Simulation summary

| Formula | Space group | System | Functional | Result |
|---|---|---|---|---|
| AlFeRu2 | R-3m | - | DFT-PBEsol | lattice constant a 4.173 Å; lattice constant c 10.22 Å |
| Mo3Ti | Immm | - | DFT-r2SCAN | lattice constant a 3.159 Å; lattice constant b 4.418 Å; lattice constant c 8.954 Å; density 8.923 g/cm³; mean distance to the nearest neighbour 2.695 Å; mean distance from Ti to its 14 nearest neighbours 2.910 Å |
| Mg3Ir2CuIn3 | P-62m | Li substituting for Mg, 1 in 9 | DFT-r2SCAN | lattice constant a 7.629 Å; lattice constant c 3.127 Å; mean distance from the doped site to its 13 nearest neighbours 2.966 Å; change in volume per atom -0.846 % |
| Hf3Si2 | P4/mbm | substitutional Mg on the Hf site (Mg_Hf) (4-fold site), 1 in every 24 substituted | DFT-r2SCAN | lattice constant a 6.986 Å; lattice constant c 3.671 Å; mean distance from the doped site to its 4 nearest neighbours 2.795 Å; change in volume per atom -0.111 % |